According to B3LYP-D4/C-PCM, the first activated complex in the wet etching of the Ta-N bond of TaO(OH)₂-NHTaO(OH)₂, a cluster for the oxidised surface of a Ta nitride, by HCl in water (3 further explicit waters, etchant at 1 mol/L, its parts already together, a path on which the metal first binds the new group; at this point: Ta-Cl forms) has a Ta–N(leaving group) distance of 2.146 angstrom, an imaginary frequency (absolute value) of 49 cm⁻¹, an interatomic distance r(Ta-Cl) for the developing bond of 3.227 angstrom and an angle between the incoming and leaving groups at the reaction center of 98 degrees.